First-principles data

TlCs2SbCl6 (Fm-3m) by r2SCAN shifted to the HSE06 gap + SOC => long-wavelength limit of the optical refractive index n∞ 2.10, ion-clamped dielectric constant 4.43, real refractive index (589 nm) 2.34, direct absorption edge (α = 1 μm⁻¹) 1.36 eV, computed energy difference ΔE (absorption onset minus band gap) 0.14 eV, direct absorption edge (α = 10 μm⁻¹) 2.62 eV
RbMnP2O8 (P-1) by r2SCAN+U shifted to the HSE06 gap => long-wavelength limit of the optical refractive index n∞ 2.73, ion-clamped dielectric constant 7.44, real refractive index (589 nm) 1.80, birefringence Δn at long wavelengths 1.524, Δn at 589 nm 0.926, direct absorption edge (α = 1 μm⁻¹) 0.69 eV
WRaF6 (C2/m) by r2SCAN+U shifted to the HSE06 gap => long-wavelength limit of the optical refractive index n∞ 1.61, ion-clamped dielectric constant 2.61, real refractive index (589 nm) 1.63, birefringence Δn at long wavelengths 0.046, Δn at 589 nm 0.050, direct absorption edge (α = 1 μm⁻¹) 5.70 eV
Na8GeSi6O18 (R-3m) by r2SCAN shifted to the HSE06 gap => long-wavelength limit of the optical refractive index n∞ 1.57, ion-clamped dielectric constant 2.48, real refractive index (589 nm) 1.59, birefringence Δn at long wavelengths 0.011, Δn at 589 nm 0.011, Abbe value 71
MoBe2RbF8 (R-3) by r2SCAN+U shifted to the HSE06 gap => long-wavelength limit of the optical refractive index n∞ 1.46, ion-clamped dielectric constant 2.12, real refractive index (589 nm) 1.47, birefringence Δn at long wavelengths 0.005, Δn at 589 nm 0.005, Abbe value 77
AcCa2KTe4 (P2/m) by r2SCAN+rVV10 shifted to the HSE06 gap => long-wavelength limit of the optical refractive index n∞ 2.44, ion-clamped dielectric constant 5.97, real refractive index (589 nm) 2.67, birefringence Δn at long wavelengths 0.070, Δn at 589 nm 0.100, direct absorption edge (α = 1 μm⁻¹) 2.73 eV
K3CoF6 (C2/m) by r2SCAN+U shifted to the HSE06 gap => long-wavelength limit of the optical refractive index n∞ 1.45, ion-clamped dielectric constant 2.11, real refractive index (589 nm) 1.47, birefringence Δn at long wavelengths 0.016, Δn at 589 nm 0.017, Abbe value 45
CrMg2N3 (Cmc2_1) by r2SCAN shifted to the HSE06 gap => long-wavelength limit of the optical refractive index n∞ 2.55, ion-clamped dielectric constant 6.52, real refractive index (589 nm) 2.82, birefringence Δn at long wavelengths 0.206, Δn at 589 nm 0.597, direct absorption edge (α = 1 μm⁻¹) 1.77 eV